First-principles data

transition-state theory on HSE06-D3(BJ)//r²SCAN+rVV10 gives the reaction O-[C4H12NSi]* + MoO2Br2 → O-MoOBr2(O[C4H12NSi])* at a full inhibitor layer of bis(dimethylamino)dimethylsilane (bound by SiMe2(NMe2)2 + H* → SiC4H12N* + C2H7N; 2.1 per nm²), less one molecule per cell, on a-SiO2 with an OH site density of 4.1 sites/nm² (1.45 nm² surface unit cell, gas-phase pressure of 10 Pa) (remark: not checked against measurements; an unconfirmed saddle; one patch of a glass that a learned potential made; the product can fall back, so it assumes a further step that takes 1 s; the reference layer relaxed to a lower form; the slab has a lower form; with estimated vibrations) a lg(r_net / s⁻¹) per site, competing pathways excluded, T = 250 °C of -10.2, a lg(r_net / s⁻¹) per site, competing pathways excluded, T = 400 °C of -9.3 and a lg(r_net / s⁻¹) per site, competing pathways excluded, T = 550 °C of -10.1. PBEsol predicts that the band of the C-H stretch of CH3 bonded to N (the 5th highest in wavenumber of 5 such; one mode per cell) at the reacting site after the step Hf(NMe2)4 → Hf(NMe2)3* + NMe2* on clean Ru(0001) (supercell cross-section 1.0 nm²) (remark: the product may have lower forms) has an average length of the stretching bonds of 1.130 Å. harmonic transition-state theory on r²SCAN+rVV10//rev-vdW-DF2 gives the reaction MoOI2* → MoOI* + I* on Si-terminated hexagonal MoSi2(10-11) (remark: the same calculation in rev-vdW-DF2 missed its lab check on barriers; the surface itself rearranges; the barrier may be too low, as DFT didn't follow the whole path) a log10 of the reverse rate coefficient in s⁻¹ per surface site at 300 °C, for unit coverages of the reacting species of 5.8. HSE06-D3(BJ)//r²SCAN+rVV10 predicts that the etch step *Al + *OH + HCl(g) → *Al-Cl + H2O(g) (HCl turning OH into H2O) on AlN(10-10), with one OH on each top Al and one H on each top N (0.93 nm² cell) (remark: not checked against measurements; a higher saddle may lie on the way; the saddle covers only a later part of the step; the saddle covers only part of the step; the surface is metastable, as it has a lower form) has an Ea,rev (from adsorbed products) of 0.61 eV. r2SCAN predicts that a Ga atom (bonded to 5 O; 3.15 Å from the defect) at an O vacancy (charge +2; the missing O was bonded to 2 Ga and 1 Zn; nearest metals Zn at 1.6 Å, Ga at 2.3 Å, Ga at 2.3 Å, Ga at 2.6 Å and Ga at 3.2 Å) in InGaZnO4 (amorphous) (remark: not checked against measurements; a learned potential made the glass; without the cell's charged background, about 0.2 eV higher per unit of positive charge; with the core hole its sign may differ) has a Ga 1s binding energy shift in the initial-state approximation, relative to the Ga mean in the pristine film of 0.00 eV and a ΔEB(Ga 1s, initial state) with respect to the same site in the defect-free cell of -0.12 eV. ωB97X-D3(BJ) predicts that gaseous ReF6 (name: rhenium hexafluoride) has a stockholder (Hirshfeld) charge on Re of 0.92 e, an algebraically smallest Hirshfeld charge of an individual fluorine atom of -0.17 e, a maximum Hirshfeld partial charge among the F atoms of -0.15 e, a Re Hirshfeld spin population of 0.72, a minimum Hirshfeld atomic spin population ρs(F) of 0.04 and a max. Hirshfeld spin on any one F atom of 0.07. PBE0-D3(BJ)//ωB97X-D3(BJ) (ωB97X-V for some structures) gives an intermediate minimum on the potential energy surface for the gas-phase ligand exchange MoOF4 + AlH(CH3)2 → MoH(O)F3 + Al(CH3)2F (singlet, both breaking and forming bonds present) (remark: not checked against measurements) an enthalpy relative to the separated reactants at 298 K of -141.6 kJ/mol. LAK on r²SCAN geometries gives an O atom (bonded to 1 Ga and 3 Zn; 3.01 Å from the defect) at interstitial H (charge +1; as a hydroxyl; nearest metals Ga at 2.3 Å, Ga at 2.5 Å, Zn at 2.7 Å, Ga at 3.3 Å and In at 3.3 Å) in amorphous multicomponent oxide with In, Ga and Zn cations in a mole ratio of 2:1:2 (remark: such values missed their lab check; a learned potential made the glass; includes a lasting rearrangement of the glass) a ¹⁷O quadrupole coupling C_Q (eQV_zz/h) of 2.44 MHz. rev-vdW-DF2 predicts that the band of the Ge-H stretch of GeH3 bonded to Ge (one mode per cell) at the reacting site before the step GeH3* → GeH* + H2(g) (at two bonded surface atoms (Ge-GeH3 and Ge-H)) on H/Si(110) (H-capped everywhere but the reacting site) (supercell cross-section 1.3 nm²) (remark: not checked against measurements) has an infrared intensity per cell for polarization perpendicular to the surface of 0.1 km/mol. r²SCAN-D4//ωB97X-D3(BJ) predicts that the gas-phase dissociative electron attachment e⁻ + tBuCHO → (CH3)2CCHO⁻ + CH3 (parent molecule: 2,2-dimethylpropanal) (remark: not checked against measurements) has a reaction threshold energy from thermochemistry at 0 K of 1.43 eV. rev-vdW-DF2 predicts that CH2NH(ads) → CHNH(ads) + H(ads) on IrAl(110) with mixed Al/Ir termination has a C-H separation at the saddle point for the dissociating bond of 1.35 Å, a magnitude of the imaginary vibrational wavenumber at the saddle point, slab kept rigid of 367 cm-1, a Bader charge on the adsorbate in the transition state (net) of -0.63 e and a ZPE(TS) − ZPE(reactant state) of -0.13 eV. DD-RSH-CAM gives Na on Y's site in YAG (Y3Al5O12) (Ia-3d) (remark: the host's gap may be too wide) a trap level Et − Ev (2+/0) of 1.74 eV, a trap depth Ec − Et (2+/0) of 6.35 eV, a trap level Et − Ev (0/−) of 2.51 eV, a trap depth Ec − Et (0/−) of 5.58 eV, a trap level Et − Ev (−/2−) of 2.78 eV and a trap depth Ec − Et (−/2−) of 5.30 eV.